DFT results

formula	space group	case	functional	remark	result
Li3LaBi2	P-3m1	mobile electrons	HSE06 with spin–orbit coupling	-	Seebeck coefficient S at T = 600 K and doping concentration 1e+18 cm⁻³ -17 uV/K; Seebeck coefficient S at T = 600 K and doping concentration 1e+19 cm⁻³ -22 uV/K; Seebeck coefficient S at T = 600 K and doping concentration 1e+20 cm⁻³ -55 uV/K; Seebeck coefficient S at T = 600 K and doping concentration 1e+21 cm⁻³ -73 uV/K
Sr-hardystonite (Sr2ZnSi2O7)	-	mobile electrons	HSE06 with spin–orbit coupling	-	Seebeck coefficient S at T = 600 K and doping concentration 1e+18 cm⁻³ -478 uV/K; Seebeck coefficient S at T = 600 K and doping concentration 1e+19 cm⁻³ -283 uV/K; Seebeck coefficient S at T = 600 K and doping concentration 1e+20 cm⁻³ -114 uV/K
Ti3TeO8	P1	mobile electrons	r²SCAN with spin–orbit coupling	-	Seebeck coefficient S at T = 600 K and doping concentration 1e+18 cm⁻³ -790 uV/K; Seebeck coefficient S at T = 600 K and doping concentration 1e+19 cm⁻³ -592 uV/K; Seebeck coefficient S at T = 600 K and doping concentration 1e+20 cm⁻³ -394 uV/K; Seebeck coefficient S at T = 600 K and doping concentration 1e+21 cm⁻³ -198 uV/K
LiP	P2_1/c	hole transport	r²SCAN with spin–orbit coupling	The undoped crystal's own electrons and holes change the coefficient by 10 μV/K or more up to 10¹⁸ per cm³ at 900 K, and the second set's often at heavier doping and lower temperature too. Those values hang on the gap, and on giving electrons and holes the same relaxation time. r2SCAN usually makes a gap too narrow. HSE06 gives these bands a gap of 1.49 eV	Seebeck coefficient S at T = 600 K and doping concentration 1e+18 cm⁻³ 647 uV/K; Seebeck coefficient S at T = 600 K and doping concentration 1e+19 cm⁻³ 449 uV/K; Seebeck coefficient S at T = 600 K and doping concentration 1e+20 cm⁻³ 257 uV/K; Seebeck coefficient S at T = 600 K and doping concentration 1e+21 cm⁻³ 97 uV/K
Ca2NBr	R-3m	hole transport	r²SCAN with spin–orbit coupling	The holes are so heavy that they may hop rather than move in bands, which the calculation assumes	Seebeck coefficient S at T = 600 K and doping concentration 1e+18 cm⁻³ 907 uV/K; Seebeck coefficient S at T = 600 K and doping concentration 1e+19 cm⁻³ 709 uV/K; Seebeck coefficient S at T = 600 K and doping concentration 1e+20 cm⁻³ 510 uV/K; Seebeck coefficient S at T = 600 K and doping concentration 1e+21 cm⁻³ 312 uV/K
LaYCrN4	P2_1/m	mobile electrons	HSE06 with spin–orbit coupling	-	Seebeck coefficient S at T = 600 K and doping concentration 1e+18 cm⁻³ -680 uV/K; Seebeck coefficient S at T = 600 K and doping concentration 1e+19 cm⁻³ -481 uV/K; Seebeck coefficient S at T = 600 K and doping concentration 1e+20 cm⁻³ -283 uV/K; Seebeck coefficient S at T = 600 K and doping concentration 1e+21 cm⁻³ -93 uV/K
KAg2SbS4	I-42m	hole transport	r²SCAN with spin–orbit coupling	The undoped crystal's own electrons and holes change the coefficient by 10 μV/K or more up to 10¹⁹ per cm³ at 900 K, and the second set's often at heavier doping and lower temperature too. Those values hang on the gap, and on giving electrons and holes the same relaxation time. r2SCAN usually makes a gap too narrow. HSE06 gives these bands a gap of 1.28 eV	Seebeck coefficient S at T = 600 K and doping concentration 1e+18 cm⁻³ 516 uV/K; Seebeck coefficient S at T = 600 K and doping concentration 1e+19 cm⁻³ 329 uV/K; Seebeck coefficient S at T = 600 K and doping concentration 1e+20 cm⁻³ 155 uV/K; Seebeck coefficient S at T = 600 K and doping concentration 1e+21 cm⁻³ 86 uV/K
NaZnZr2F11	C2/m	holes	r²SCAN with spin–orbit coupling	-	Seebeck coefficient S at T = 600 K and doping concentration 1e+18 cm⁻³ 780 uV/K; Seebeck coefficient S at T = 600 K and doping concentration 1e+19 cm⁻³ 582 uV/K; Seebeck coefficient S at T = 600 K and doping concentration 1e+20 cm⁻³ 383 uV/K; Seebeck coefficient S at T = 600 K and doping concentration 1e+21 cm⁻³ 182 uV/K
ZnAl2O4 spinel	-	mobile electrons	HSE06 with spin–orbit coupling	-	Seebeck coefficient S at T = 600 K and doping concentration 1e+18 cm⁻³ -456 uV/K; Seebeck coefficient S at T = 600 K and doping concentration 1e+19 cm⁻³ -262 uV/K; Seebeck coefficient S at T = 600 K and doping concentration 1e+20 cm⁻³ -99 uV/K
low cristobalite (SiO2)	-	mobile electrons	r²SCAN with spin–orbit coupling	-	Seebeck coefficient S at T = 600 K and doping concentration 1e+18 cm⁻³ -503 uV/K; Seebeck coefficient S at T = 600 K and doping concentration 1e+19 cm⁻³ -307 uV/K; Seebeck coefficient S at T = 600 K and doping concentration 1e+20 cm⁻³ -131 uV/K
Li2B10H10	P6_422	hole transport	r²SCAN with spin–orbit coupling	The holes are so heavy that they may hop rather than move in bands, which the calculation assumes	Seebeck coefficient S at T = 600 K and doping concentration 1e+18 cm⁻³ 884 uV/K; Seebeck coefficient S at T = 600 K and doping concentration 1e+19 cm⁻³ 686 uV/K; Seebeck coefficient S at T = 600 K and doping concentration 1e+20 cm⁻³ 488 uV/K; Seebeck coefficient S at T = 600 K and doping concentration 1e+21 cm⁻³ 293 uV/K
Li2SnTeO6	Pnn2	hole transport	r²SCAN with spin–orbit coupling	-	Seebeck coefficient S at T = 600 K and doping concentration 1e+18 cm⁻³ 745 uV/K; Seebeck coefficient S at T = 600 K and doping concentration 1e+19 cm⁻³ 546 uV/K; Seebeck coefficient S at T = 600 K and doping concentration 1e+20 cm⁻³ 349 uV/K; Seebeck coefficient S at T = 600 K and doping concentration 1e+21 cm⁻³ 161 uV/K
GaTaO4	I41md	holes	r²SCAN with spin–orbit coupling	-	Seebeck coefficient S at T = 600 K and doping concentration 1e+18 cm⁻³ 666 uV/K; Seebeck coefficient S at T = 600 K and doping concentration 1e+19 cm⁻³ 468 uV/K; Seebeck coefficient S at T = 600 K and doping concentration 1e+20 cm⁻³ 273 uV/K; Seebeck coefficient S at T = 600 K and doping concentration 1e+21 cm⁻³ 105 uV/K
BaTi2O5	Pnma	mobile electrons	HSE06 with spin–orbit coupling	-	Seebeck coefficient S at T = 600 K and doping concentration 1e+18 cm⁻³ -692 uV/K; Seebeck coefficient S at T = 600 K and doping concentration 1e+19 cm⁻³ -493 uV/K; Seebeck coefficient S at T = 600 K and doping concentration 1e+20 cm⁻³ -297 uV/K; Seebeck coefficient S at T = 600 K and doping concentration 1e+21 cm⁻³ -118 uV/K
Sr6Se5	C2/m	hole transport	HSE06 with spin–orbit coupling	-	Seebeck coefficient S at T = 600 K and doping concentration 1e+18 cm⁻³ 78 uV/K; Seebeck coefficient S at T = 600 K and doping concentration 1e+19 cm⁻³ 551 uV/K; Seebeck coefficient S at T = 600 K and doping concentration 1e+20 cm⁻³ 367 uV/K; Seebeck coefficient S at T = 600 K and doping concentration 1e+21 cm⁻³ 163 uV/K
Sb3O4F	P2_1/c	hole transport	r²SCAN with spin–orbit coupling	-	Seebeck coefficient S at T = 600 K and doping concentration 1e+18 cm⁻³ 657 uV/K; Seebeck coefficient S at T = 600 K and doping concentration 1e+19 cm⁻³ 459 uV/K; Seebeck coefficient S at T = 600 K and doping concentration 1e+20 cm⁻³ 265 uV/K; Seebeck coefficient S at T = 600 K and doping concentration 1e+21 cm⁻³ 108 uV/K
TiRhAs	Pnma	hole transport	r²SCAN with spin–orbit coupling	The undoped crystal's own electrons and holes change the coefficient by 10 μV/K or more up to 10²¹ per cm³ at 300 K, up to 10²¹ at 600 K and up to 10²¹ at 900 K, and the second set's often at heavier doping and lower temperature too. Those values hang on the overlap, and on giving electrons and holes the same relaxation time. r2SCAN can close a real gap. HSE06 gives these bands no gap	Seebeck coefficient S at T = 600 K and doping concentration 1e+18 cm⁻³ 16 uV/K; Seebeck coefficient S at T = 600 K and doping concentration 1e+19 cm⁻³ 17 uV/K; Seebeck coefficient S at T = 600 K and doping concentration 1e+20 cm⁻³ 25 uV/K; Seebeck coefficient S at T = 600 K and doping concentration 1e+21 cm⁻³ 66 uV/K
NaNbN2	R-3m	mobile electrons	HSE06 with spin–orbit coupling	-	Seebeck coefficient S at T = 600 K and doping concentration 1e+18 cm⁻³ -647 uV/K; Seebeck coefficient S at T = 600 K and doping concentration 1e+19 cm⁻³ -449 uV/K; Seebeck coefficient S at T = 600 K and doping concentration 1e+20 cm⁻³ -258 uV/K; Seebeck coefficient S at T = 600 K and doping concentration 1e+21 cm⁻³ -111 uV/K
GaV3O9	C2/c	mobile electrons	r²SCAN with spin–orbit coupling	-	Seebeck coefficient S at T = 600 K and doping concentration 1e+18 cm⁻³ -747 uV/K; Seebeck coefficient S at T = 600 K and doping concentration 1e+19 cm⁻³ -549 uV/K; Seebeck coefficient S at T = 600 K and doping concentration 1e+20 cm⁻³ -351 uV/K; Seebeck coefficient S at T = 600 K and doping concentration 1e+21 cm⁻³ -154 uV/K
KAlTe2	I4/mcm	mobile electrons	HSE06 with spin–orbit coupling	-	Seebeck coefficient S at T = 600 K and doping concentration 1e+18 cm⁻³ -451 uV/K; Seebeck coefficient S at T = 600 K and doping concentration 1e+19 cm⁻³ -259 uV/K; Seebeck coefficient S at T = 600 K and doping concentration 1e+20 cm⁻³ -115 uV/K
AgTaO(SeO3)2	Cmcm	hole transport	HSE06 with spin–orbit coupling	The holes are so heavy that they may hop rather than move in bands, which the calculation assumes	Seebeck coefficient S at T = 600 K and doping concentration 1e+18 cm⁻³ 803 uV/K; Seebeck coefficient S at T = 600 K and doping concentration 1e+19 cm⁻³ 605 uV/K; Seebeck coefficient S at T = 600 K and doping concentration 1e+20 cm⁻³ 406 uV/K; Seebeck coefficient S at T = 600 K and doping concentration 1e+21 cm⁻³ 204 uV/K
K2MgF4	I4/mmm	electrons	r²SCAN with spin–orbit coupling	-	Seebeck coefficient S at T = 600 K and doping concentration 1e+18 cm⁻³ -512 uV/K; Seebeck coefficient S at T = 600 K and doping concentration 1e+19 cm⁻³ -315 uV/K; Seebeck coefficient S at T = 600 K and doping concentration 1e+20 cm⁻³ -137 uV/K
α-BaCu2S2	-	mobile electrons	r²SCAN with spin–orbit coupling	-	Seebeck coefficient S at T = 600 K and doping concentration 1e+18 cm⁻³ -638 uV/K; Seebeck coefficient S at T = 600 K and doping concentration 1e+19 cm⁻³ -440 uV/K; Seebeck coefficient S at T = 600 K and doping concentration 1e+20 cm⁻³ -244 uV/K; Seebeck coefficient S at T = 600 K and doping concentration 1e+21 cm⁻³ -65 uV/K
BiAsTe3	P2_1/m	hole transport	HSE06 with spin–orbit coupling	-	Seebeck coefficient S at T = 600 K and doping concentration 1e+18 cm⁻³ -21 uV/K; Seebeck coefficient S at T = 600 K and doping concentration 1e+19 cm⁻³ 349 uV/K; Seebeck coefficient S at T = 600 K and doping concentration 1e+20 cm⁻³ 276 uV/K; Seebeck coefficient S at T = 600 K and doping concentration 1e+21 cm⁻³ 101 uV/K